First-principles data

* monoclinic HfO<sub>2</sub>, complex of a Ta substitutional on Hf and a Lu substitutional on Hf (Ta<sub>Hf</sub>–Lu<sub>Hf</sub>), charge -1, spin 1/2, about C1 symmetry, nucleus: Hf with 7 O at 2.06 to 2.25 Å, 3.43 Å from the atom with the most spin: PBEsol on HSE06 geometries (remark: hardly checked against measurements for such a metal; the isotropic part lacks core polarization) ¹⁷⁷Hf isotropic hyperfine parameter a<sub>iso</sub> 16.9 MHz, dipolar ¹⁷⁷Hf hyperfine coupling constant T (A∥ = a<sub>iso</sub> + 2T) 0.56 MHz
* HfZrO4 (Pc), Ta on Hf's site next to Y on Zr's site, polar orthorhombic phase, Hf and Zr in alternate (001) planes, charge -1, spin 1/2, about C1 symmetry, nucleus: Hf with 7 O at 2.05 to 2.28 Å, 3.79 Å from the atom with the most spin: HSE (remark: hardly checked against measurements for such a metal; the isotropic part lacks core polarization) ¹⁷⁷Hf isotropic hyperfine parameter a<sub>iso</sub> 3.23 MHz, dipolar ¹⁷⁷Hf hyperfine coupling constant T (A∥ = a<sub>iso</sub> + 2T) 0.40 MHz